First-principles data

Al2Pd8Hf (space group Immm, #71), (001)-oriented surface, t_film = 12.2 Å / DFT (r2SCAN) / average nearest-neighbour interatomic distance: 2.568 Å / vertical distance between the film's topmost and bottommost nuclei: 10.18 Å / shortest nearest-neighbor distance: 2.486 Å
Pt3Cu2Al2 (space group R3m) / WC / average DOS within approximately ±0.4 eV of the Fermi level: 0.450 states/eV per atom
ordered Hf1.5Zr0.5Al (space group P-3m1, #164) / DFT (LDA) / cell volume per atom: 18.9 Å^3/atom
CaAg2Se2 (space group P-3m1), Sr substituting for Ca, 1 in 6 / DSH / computed largest spacing between adjacent energy levels near the Fermi level: 1.673 eV / computed ε(lowest unoccupied) − ε(highest occupied): 1.673 eV
AgIn3Sn2S8 (space group R3m), Te substituting for S (next to 1 Ag, 2 In and 1 Sn), 1 in 16 / r2SCAN+rVV10 / substitutional energy: 0.88 eV
In5NP2Sb2 (space group R3m, #160) / PET-OMat-S (machine-learned potential) / G_Hill: 18.08 GPa / VRH-averaged elastic modulus E: 48.07 GPa / elastic stiffness coefficient c11: 65.80 GPa / elastic stiffness coefficient c12: 34.69 GPa / elastic stiffness coefficient c13: 32.41 GPa / elastic stiffness coefficient c33: 97.77 GPa
AuNaS2O8 (space group P2_1/c, #14), neutral oxygen vacancy (VO) (site 1 of 4), 48 atoms per supercell / r2SCAN+rVV10 (remark: doubtful) / computed largest spacing between adjacent energy levels near the Fermi level: 2.870 eV
Pt6Rh2Ru (space group C2/m, #12) / PBEsol+DMFT / largest lasting magnetic moment of any d shell in the paramagnetic regime: 0.374 μB / largest instantaneous d-electron local moment: 1.642 μB / mass enhancement factor: 1.147
ordered AgGe2As2.5P0.5 (space group P1, #1) / DFT-PBEsol / E_form: 0.05 eV atom⁻¹
Ag3Zr2 (space group I4/mmm, #139), (110)-oriented surface, t_film = 7.1 Å / DFT (r2SCAN) / average nearest-neighbour interatomic distance: 2.854 Å / vertical distance between the film's topmost and bottommost nuclei: 4.730 Å / shortest nearest-neighbor distance: 2.823 Å
ordered Hg0.5Zn0.5Te (space group Pmn2_1, #31), (100)-oriented surface, t_film = 8.9 Å / DFT (LDA) (remark: doubtful: it includes the strain energy of another functional's geometry) / surface energy γ: 0.31 J/m²
NaCl-type neptunium monotelluride, (110)-oriented surface, t_film = 6.5 Å / r2SCAN+SOC / E_vac − E_F: 3.15 eV